Calculated properties

| formula | space group | system | functional | remark | result |
|---|---|---|---|---|---|
| half-Heusler LiAlGe | - | Ge<sub>i</sub>, in the growth that favours it most | r2SCAN with HSE06 band edges | further charges may be stable | formation energy E<sub>f</sub> of the defect with charge +2 for a Fermi level at the top of the valence band 2.60 eV; formation energy E<sub>f</sub> of the defect with charge +1 for a Fermi level at the top of the valence band 2.97 eV; formation energy E<sub>f</sub> of the defect with charge 0 for a Fermi level at the top of the valence band 3.37 eV |
| orthorhombic Ag<sub>2</sub>GeS<sub>3</sub> | Cmc2<sub>1</sub> | H<sub>i</sub>, in the growth that favours it most | r2SCAN with HSE06 band edges | - | formation energy E<sub>f</sub> of the defect with charge +1 for a Fermi level at the top of the valence band 0.25 eV; formation energy E<sub>f</sub> of the defect with charge 0 for a Fermi level at the top of the valence band 1.69 eV; formation energy E<sub>f</sub> of the defect with charge -1 for a Fermi level at the top of the valence band 2.71 eV |
| trigonal zinc sulfide ZnS | P3m1 | Cl<sub>S</sub>, site 1a at 0 0 0.34, in the growth that favours it most | r2SCAN with HSE06 band edges | - | formation energy E<sub>f</sub> of the defect with charge +1 for a Fermi level at the top of the valence band -1.44 eV; formation energy E<sub>f</sub> of the defect with charge 0 for a Fermi level at the top of the valence band 1.91 eV; formation energy E<sub>f</sub> of the defect with charge -1 for a Fermi level at the top of the valence band 5.27 eV |
| chalcopyrite In<sub>0.5</sub>Al<sub>0.5</sub>As | - | Fe<sub>In</sub>, in the growth that favours it most | r2SCAN+rVV10 with HSE06 band edges | - | formation energy E<sub>f</sub> of the defect with charge +1 for a Fermi level at the top of the valence band 1.75 eV; formation energy E<sub>f</sub> of the defect with charge 0 for a Fermi level at the top of the valence band 1.11 eV; formation energy E<sub>f</sub> of the defect with charge -1 for a Fermi level at the top of the valence band 2.04 eV; formation energy E<sub>f</sub> of the defect with charge -2 for a Fermi level at the top of the valence band 4.05 eV |
| trigonal strontium magnesium sulfide SrMg<sub>2</sub>S<sub>3</sub> | P-3m1 | V<sub>Mg</sub>, in the growth that favours it most | r2SCAN with HSE06 band edges | further charges may be stable | formation energy E<sub>f</sub> of the defect with charge -2 for a Fermi level at the top of the valence band 4.05 eV |
| monoclinic ZnGeAsP | Cc | C<sub>As</sub>, in the growth that favours it most | r2SCAN with HSE06 band edges | - | formation energy E<sub>f</sub> of the defect with charge 0 for a Fermi level at the top of the valence band 2.69 eV; formation energy E<sub>f</sub> of the defect with charge -1 for a Fermi level at the top of the valence band 2.72 eV |
| tetragonal ordered CdTe<sub>0.5</sub>Se<sub>0.5</sub> | P-4m2 | Se<sub>Te</sub>, in the growth that favours it most | r2SCAN+rVV10 with HSE06 band edges | - | formation energy E<sub>f</sub> of the defect with charge 0 for a Fermi level at the top of the valence band -0.04 eV |
| α-quartz SiO2 | P3221 | Ge on Si's site, in the growth that favours it most | r2SCAN with HSE06 band edges | - | formation energy E<sub>f</sub> of the defect with charge -1 for a Fermi level at the top of the valence band 7.43 eV; formation energy E<sub>f</sub> of the defect with charge -2 for a Fermi level at the top of the valence band 14.15 eV |
| La2SnS5 | Pbam | N on S's site, site 4g at 0.19 0.07 0, in the growth that favours it most | r2SCAN with HSE06 band edges | - | formation energy E<sub>f</sub> of the defect with charge +1 for a Fermi level at the top of the valence band 2.19 eV; formation energy E<sub>f</sub> of the defect with charge 0 for a Fermi level at the top of the valence band 2.78 eV; formation energy E<sub>f</sub> of the defect with charge -1 for a Fermi level at the top of the valence band 3.85 eV |
| orthorhombic SrAgAsO<sub>4</sub> | Cmcm | N<sub>O</sub>, site 8f at 0 0.25 0.56, in equilibrium with the phases into which the crystal would decompose | r2SCAN with HSE06 band edges | - | formation energy E<sub>f</sub> of the defect with charge +1 for a Fermi level at the top of the valence band 3.54 eV; formation energy E<sub>f</sub> of the defect with charge 0 for a Fermi level at the top of the valence band 4.35 eV; formation energy E<sub>f</sub> of the defect with charge -1 for a Fermi level at the top of the valence band 5.95 eV |
| tetragonal ordered ZnTe<sub>0.5</sub>Se<sub>0.5</sub> | P-4m2 | V<sub>Se</sub>, in the growth that favours it most | r2SCAN+rVV10 with HSE06 band edges | - | formation energy E<sub>f</sub> of the defect with charge +2 for a Fermi level at the top of the valence band 0.27 eV; formation energy E<sub>f</sub> of the defect with charge +1 for a Fermi level at the top of the valence band 1.70 eV; formation energy E<sub>f</sub> of the defect with charge 0 for a Fermi level at the top of the valence band 2.13 eV |
| δ-SrSiO<sub>3</sub> | - | V<sub>Si</sub>, site 2i at 0.38 0.66 0.71, in the growth that favours it most | r2SCAN with HSE06 band edges | further charges may be stable | formation energy E<sub>f</sub> of the defect with charge +2 for a Fermi level at the top of the valence band 2.82 eV; formation energy E<sub>f</sub> of the defect with charge +1 for a Fermi level at the top of the valence band 3.53 eV; formation energy E<sub>f</sub> of the defect with charge 0 for a Fermi level at the top of the valence band 5.16 eV; formation energy E<sub>f</sub> of the defect with charge -1 for a Fermi level at the top of the valence band 6.88 eV; formation energy E<sub>f</sub> of the defect with charge -2 for a Fermi level at the top of the valence band 9.90 eV; formation energy E<sub>f</sub> of the defect with charge -3 for a Fermi level at the top of the valence band 14.19 eV |